formula, symmetry, system, method, remark, surface energy [J/m^2]
PtPdSi, P-62m, "(10-10) surface, 5.6 Å film", PET-OMAD-S (machine-learned potential), -, 1.86
AlInSb2(11-20), "R3m, no. 160", 11.2 Å film, DFT-PBE, doubtful: it includes the strain energy of another functional's geometry, 0.45
zinc-blende GaN, F-43m, "(110) surface, 9.5 Å film", SevenNet-l3i5 (machine-learned potential), -, 1.66
delta-WN(11-20), "P-6m2, no. 187", 5.7 Å film, DFT-PBE, -, 1.71